{"formula": "TcHg₇Mg₈Te₁₆", "sg": "R3m, #160", "xc": "r2SCAN+rVV10", "compression modulus [GPa]": 41}
{"formula": "Ta₄Hf₄Ba₇KO₂₄", "sg": "P4̄3m, #215", "case": "neutral vacancy on the O sublattice (V_O), O-rich", "xc": "DFT-r2SCAN", "defect formation enthalpy ΔH_f [eV]": 7.09}